Simulation summary

[BEEF-vdW] Rh₅Pt in Cmmm: volume = 14.5 Å³ per atom
[PBEsol] Co₂CuPtNi₂Si₆ in Pm: volume = 13.1 Å³ per atom